Calculated properties

We ran rev-vdW-DF2 on the band of the antisymmetric Si-N stretch of NH bonded to two Si (one mode per cell) on amorphous Si3N4 with 4.3 NH2 and 4.3 NH per nm² (1.2 nm² cell) (remark: not checked against measurements; one small patch, and a learned potential made the glass) and found that its infrared band strength per cell for out-of-plane polarisation is 0.0 km/mol. We ran scalar-relativistic Hartree-Fock on an isolated pair of neutral Ne and Cu atoms (lowest electronic state found, relative to the separate atoms) (remark: not checked against measurements) and found that its two-body interaction energy at 1 Å separation is 44.86 eV, its two-body interaction energy at 1.1 Å separation is 27.08 eV, its two-body interaction energy at 1.2 Å separation is 16.46 eV, its two-body interaction energy at 1.3 Å separation is 10.21 eV, its two-body interaction energy at 1.4 Å separation is 6.532 eV and its two-body interaction energy at 1.5 Å separation is 4.361 eV. When the reaction Hacac → C5H7O2* + H* (Hacac = acetylacetone (enol)) on AlN(0001) with 3/4 ML NH$_2$ and 1/4 ML NH$_3$ on the top-layer Al atoms (at a gas pressure of 10 Pa, in a 1.00 nm² simulation cell) is calculated with transition-state theory on optB88-vdW//r2SCAN+rVV10 (remark: r2SCAN+rVV10 missed its lab check on sticking probabilities; from a constrained structure, not a true saddle; the polar slab has an unscreened field; with estimated vibrations), the activation energy of the reaction from the adsorbed state, from the local Arrhenius slope at 250 °C is 0.63 eV, the log10 of the first-order rate constant for reaction of the adsorbed species, in s⁻¹, at 250 °C is 6.7, the log10 of the reverse rate constant in s⁻¹ at 250 °C is 7.6 and the log10 of the one-way (forward) rate per site in s⁻¹ at 250 °C, with no reverse reaction is 0.1. We ran DFT (r2SCAN) on an O atom (bonded to 1 In, 2 Ga and 1 Zn; 2.79 Å from the defect) at an O vacancy holding two H (charge +2; as one H on metal and a hydroxyl; the missing O was bonded to 1 In, 2 Ga and 1 Zn; nearest metals Zn at 1.8 Å, In at 2.0 Å, Ga at 2.4 Å, Ga at 2.8 Å and Ga at 3.2 Å) in amorphous In-Ga-Zn oxide (In:Ga:Zn = 1:2:1) (remark: not checked against measurements; a learned potential made the glass; includes a lasting rearrangement of the glass; without the cell's charged background, about 0.2 eV higher per unit of positive charge; with the core hole its sign may differ) and found that its initial-state O 1s core-level binding energy shift relative to the O average in the defect-free film is 0.94 eV and its O 1s binding energy shift in the initial-state approximation, relative to the same atom without the defect is 0.23 eV.